Computed values

- cubic SiTi$_3$ in Pm$\bar{3}$n, neutral Ti-site vacancy (V$_{Ti}$), cell size N$_{atoms}$ = 32: r2SCAN mean outward relaxation of the nearest neighbours around the defect -0.010 Å, maximum host-atom displacement Δr$_{max}$ 0.350 Å
- monoclinic CoRh$_2$Se$_6$ in C2/m, (110) slab, 14.3 Å thick: HSE06 density of states within about 0.2 eV of the Fermi energy 0.237 states/eV per atom
- tetragonal Rh$_2$Ta in I4$_1$/amd: PBEsol V/N 14.7 Å³ per atom
- orthorhombic ordered W$_{0.25}$Mo$_{0.75}$C in Pmn2$_1$: HISS theoretical band gap E$_g$ 0.00 eV
- orthorhombic AlB$_4$Mn$_3$ in Pmmm, C substitutional on B (C$_{B}$) (8-fold site), 1 in every 16 substituted: PBEsol+DMFT largest persistent d-electron local moment in the paramagnet 1.424 μB, highest instantaneous on-site magnetic moment of the d electrons 2.244 μB
- orthorhombic C$_2$GaZr$_4$ in Cmcm, Hf substitutional on Zr (Hf$_{Zr}$) (4-fold site), 1 in every 24 substituted: MS-PBEl (remark: doubtful: it includes the strain energy of another functional's geometry) ΔE$_{sub}$ 0.17 eV
- tetragonal Fe$_2$RhZr$_3$ in P4/mmm, (101) slab, 12.0 Å thick: SevenNet-l3i5 (machine-learned potential) surface energy 1.80 J/m²
- AlB2-type titanium diboride, Ru substitutional on Ti (Ru$_{Ti}$), 1 in every 8 substituted: HSE06 density of states within about 0.4 eV of the Fermi energy 0.202 states/eV per atom